Cu2MgO4 (I4_1/a) | GW (G0W0@r²SCAN) | calculated bandgap energy: 1.6 eV
jeppeite (potassium hexatitanate) (C2/m), at the r²SCAN equilibrium geometry | G0W0@PBE | calculated bandgap energy: 4.6 eV; vs experiment: band gap 3.5 eV (powder)